Al(110) slab, initially bare, with Cl surface coverage of 17.8 atoms per square nanometre, 0.90 nm² cell | r2SCAN+rVV10 (remark: a rebuilt layer, which a real surface needn't reach; from a provisional projection) | average Cl–Al ICOHP of added Cl bonded to 1 Al: -7.30 eV | average Cl–Al ICOBI of added Cl atoms coordinated to 1 Al: 0.92
AlN(10-10), with one NH2 on each top Al and one H on each top N, after adsorbing 8.6 HCl per nm², 0.93 nm² cell | r2SCAN+rVV10 (remark: from a provisional projection) | average Cl–Al ICOHP of added Cl bonded to 1 Al: -7.00 eV | average Cl–Al ICOBI of added Cl atoms coordinated to 1 Al: 0.79
initially bare RuAl(110), after adsorbing 16.0 Cl per nm², 1.00 nm² cell | r2SCAN+rVV10 (remark: a rebuilt layer, which a real surface needn't reach; from a provisional projection; r2SCAN+rVV10's magnetism here may be an artefact) | average Cl–Al ICOHP of added Cl bonded to 1 Al: -7.00 eV | average Cl–Al ICOBI of added Cl atoms coordinated to 1 Al: 0.87
initially bare amorphous Al2O3, after adsorbing 7.2 HCl per nm², 1.11 nm² cell | r2SCAN+rVV10 (remark: a rebuilt layer, which a real surface needn't reach; from a provisional projection; one patch of a glass that a learned potential made) | average Cl–Al ICOHP of added Cl bonded to 1 Al: -7.11 eV | average Cl–Al ICOBI of added Cl atoms coordinated to 1 Al: 0.84